DFT results

- PtY5Te4 (No. 69), point defect Sc_Y (next to 6 Te), 1/15 substitution: DFT-r2SCAN lattice parameter along the a axis 6.021 Å, lattice constant b 6.026 Å, lattice constant c 31.06 Å, volume change per atom -0.796 %
- GaMg (No. 2): DFT-r2SCAN lattice parameter along the a axis 5.481 Å, lattice constant b 7.911 Å, lattice constant c 7.946 Å
- Cd7S3Se2Te2 (No. 44), point defect Br_Te, 1/4 substitution: DFT-r2SCAN lattice parameter along the a axis 4.342 Å, lattice constant b 30.61 Å, lattice constant c 6.141 Å, average of the 4 shortest interatomic distances from the doping site 2.916 Å, volume change per atom 0.795 %
- Nb6PtAg (Pm-3), Cu substituting for Pt, 1 in 4: DFT-r2SCAN lattice parameter along the a axis 5.187 Å, average of the 12 shortest interatomic distances from the doping site 2.850 Å, volume change per atom -0.488 %